Simulation summary

According to HSE06 on r²SCAN geometries, a Ga atom (bonded to 5 O; 3.62 Å from the defect) at interstitial H (charge +1; as a hydroxyl; nearest metals Ga at 2.5 Å, Ga at 2.5 Å, Ga at 2.7 Å, Ga at 3.3 Å and Ga at 3.5 Å) in amorphous indium gallium oxide with an atomic In:Ga ratio of 1:2 (remark: such values missed their lab check; a learned potential made the glass) has a ⁷¹Ga quadrupolar coupling constant C_Q of -16.7 MHz.